Computed values

Ni_ad on free-standing ML 2H-WSe$_{2}$; DFT-HSE06 (remark: a hybrid suits the metal reservoir poorly; not checked against measurements); formation energy when neutral (from fcc Ni) 2.02 eV
Mo-substitutional Fe in freestanding ML 2H-MoS$_{2}$; r2SCAN+rVV10 (remark: not checked against measurements); formation energy when neutral (from bcc Fe and bcc Mo) 3.54 eV
single W-for-S substitution in a freestanding 2H-WS$_{2}$ monolayer strained in plane to ε$_{xx}$ = ε$_{yy}$ = +4%; DFT-HSE06 (remark: not checked against measurements); formation energy when neutral (from bcc W and α-S) 6.68 eV; formation energy when neutral (W-rich) 5.39 eV; formation energy when neutral (S-rich) 9.27 eV